DFT results

We ran DFT-r2SCAN on LiLaNi (No. 189) and found that its atomic volume is 20.5 A^3/atom.
When ordered Ga₀.₅Al₀.₅N (No. 160) is calculated with DFT-HSE06, the atomic volume is 10.9 A^3/atom.